Computed values

Formula & Space group & Case & Theory & Remark & Result \\
\hline
3-layer stack of InSe in AbbA BccB AbbA stacking & - & anions in capital letters, lowest plane first, gate-doped equally from both sides, carrier distribution at 300 K, atoms not allowed to move, steps give the vacuum over the slab relative to that under it, both extrapolated to the plane equidistant from the topmost and bottommost atoms & r²SCAN+rVV10 & this method missed its lab check & potential step at an electron density of 3×10¹³ cm⁻² 0.0 mV \\
As_S in free-standing monolayer 2H-WS2 & - & - & rev-vdW-DF2 & a lower bound, as the guest's own compounds aren't counted; not checked against measurements & uncharged-defect formation energy (W-rich, μ_As from solid As) 1.03 eV; uncharged-defect formation energy (S-rich, μ_As from solid As) 2.27 eV \\
atomic Cl adsorbed on amorphous Si3N4 with 4.3 NH2 and 4.3 NH per nm² & - & coverage 0.86 per nm² & RPBE-D3//r²SCAN+rVV10 & not checked against measurements; one small patch, and a learned potential made the glass; the surface is metastable, as it has a lower form; a bond of the surface opens & adsorbate binding energy Eb (more negative = stronger binding) -2.31 eV; adsorption energy E_ads, with ½ E(Cl2) as the adsorbate reference -1.02 eV \\
gas-phase dissociative ionization e⁻ + Mg(NH2)(OiPr) → Mg(OiPr) + NH2⁺ + 2 e⁻ & - & - & ωB97M-V//ωB97X-D3(BJ) & not checked against measurements & thermochemical threshold at 0 K 14.73 eV \\
intermediate of the gas-phase ligand exchange Mo(N(CH3)2)4 + Al(CH3)2Cl → Mo(N(CH3)2)3Cl + Al(N(CH3)2)(CH3)2 & - & singlet state, old and new bonds both present & PW6B95-D3(BJ)//ωB97X-D3(BJ) & not checked against measurements & enthalpy relative to the separated reactants at 298 K -135.4 kJ/mol \\
S substituting for Co at the Σ3 (112)[1-10] symmetric tilt boundary in fluorite CoSi2 & - & most energetically favourable site, 1 impurity atom per 1.04 nm² & r2SCAN meta-GGA & - & distance between the sulfur solute and its closest cobalt neighbor 2.22 Å; distance between the sulfur solute and its closest silicon neighbor 2.37 Å; Bader charge of the S solute -1.37 e; V_Vor(S solute) 12.9 Å³ \\
gas-phase abstraction Cu(iPr-amd) + CH3 → Cu(CH3CH(CH3)NC(CH3)NC(CH3)CH3) + CH4 & - & iPr-amd: N,N'-diisopropylacetamidinate & ωB97M-V//ωB97X-D3(BJ) & this method missed its lab check on transition metals' reaction enthalpies & ΔrH(298 K) -95.7 kJ/mol; ΔGr at 1 bar and 100 °C -91.4 kJ/mol; ΔGr at 1 bar and 200 °C -90.6 kJ/mol; ΔGr at 1 bar and 300 °C -89.9 kJ/mol; ΔGr at 1 bar and 400 °C -89.1 kJ/mol \\
Al3Sc & #221 & Mn_{Al} defect, Δμi ≤ 0 and vacancy E_f ≥ 0 as the only bounds on the rich limits, no limits from other compounds & PBEsol on r²SCAN geometries & not checked against measurements & dissolution energy of Mn from bulk Mn (Al-rich) 0.69 eV; dissolution energy of Mn from bulk Mn (Sc-rich) 0.06 eV \\